Simulation summary

HSE06 hybrid DFT run on rhombohedral Cd2YSbO6 (No. 146), neutral vacant Y site, vs. pure elements, 40 atoms/cell (remark: doubtful: it includes the strain energy of another functional's geometry) finished: defect formation enthalpy ΔHf = 15.15 eV
optB88-vdW run on tetragonal Ir9HfSc2 (No. 123), neutral interstitial B, vs. pure elements, 24 atoms/cell (remark: doubtful: it includes the strain energy of another functional's geometry) finished: defect formation enthalpy ΔHf = -1.14 eV
r2SCAN-L run on Au4In3Sn2Sb (P3m1), neutral Au vacancy (next to 1 Au, 4 In and 3 Sn), 30-atom cell, from the pure elements (remark: doubtful: it includes the strain energy of another functional's geometry) finished: defect formation enthalpy ΔHf = 0.65 eV
DFT (PBEsol) run on tetragonal Pd7ScAs2 (No. 139), neutral vacant Pd site (10-fold site), vs. pure elements, 30 atoms/cell finished: defect formation enthalpy ΔHf = 0.77 eV
DFT-LDA run on tetragonal In5AgS4Se4 (No. 111), neutral interstitial Cu, vs. pure elements, 28 atoms/cell (remark: doubtful: it includes the strain energy of another functional's geometry) finished: defect formation enthalpy ΔHf = 0.45 eV
HSE06 hybrid DFT run on monoclinic Pt2SnS2Se4 (No. 12), neutral Pt on the S site, vs. pure elements, 27 atoms/cell (remark: doubtful: it includes the strain energy of another functional's geometry) finished: defect formation enthalpy ΔHf = 1.29 eV
r2SCAN meta-GGA run on Sc2ZrIr9 (P4/mmm), neutral Ir-on-Sc antisite, 24-atom cell, from the pure elements finished: defect formation enthalpy ΔHf = 2.28 eV
WC run on tetragonal Ta3ZrC4 (No. 139), neutral vacant C site (next to 5 Ta and 1 Zr), vs. pure elements, 40 atoms/cell (remark: doubtful: it includes the strain energy of another functional's geometry) finished: defect formation enthalpy ΔHf = 0.67 eV
r2SCAN meta-GGA run on Ru2NiAgAl6 (Amm2), neutral Ni-on-Ru antisite (next to 9 Al, 1 Ni and 4 Ru), 30-atom cell, from the pure elements finished: defect formation enthalpy ΔHf = 1.26 eV
r2SCAN meta-GGA run on rhombohedral Cd5MgTe6 (No. 146), neutral vacant Cd site (site 3 of 3), vs. pure elements, 24 atoms/cell finished: defect formation enthalpy ΔHf = 3.16 eV
r2SCAN meta-GGA run on tetragonal Pd2PtSc (No. 123), neutral Pd on the Sc site, vs. pure elements, 32 atoms/cell finished: defect formation enthalpy ΔHf = 3.94 eV
AM05 run on Sr2CoPtN (P4/mmm), neutral Sr vacancy, 30-atom cell, from the pure elements (remark: doubtful: it includes the strain energy of another functional's geometry) finished: defect formation enthalpy ΔHf = 3.94 eV
HSE06 hybrid DFT run on trigonal Zr3HfSb2As2 (No. 156), neutral interstitial O, vs. pure elements, 32 atoms/cell (remark: doubtful: it includes the strain energy of another functional's geometry) finished: defect formation enthalpy ΔHf = -1.63 eV
PET-MAD-S 1.6 (machine-learned potential) run on TiNb2Ru4Al (R-3m), neutral C interstitial, 32-atom cell, from the pure elements finished: defect formation enthalpy ΔHf = 0.68 eV
PET-OMAD-S (machine-learned potential) run on triclinic TaHf4SSe9 (No. 1), neutral vacant Se site (site 5 of 9), vs. pure elements, 30 atoms/cell (remark: doubtful: it includes the strain energy of another functional's geometry) finished: defect formation enthalpy ΔHf = 3.06 eV
HSE06 hybrid DFT run on rhombohedral SnInNi3Se2 (No. 166), neutral vacant Se site, vs. pure elements, 28 atoms/cell (remark: doubtful: it includes the strain energy of another functional's geometry) finished: defect formation enthalpy ΔHf = 2.62 eV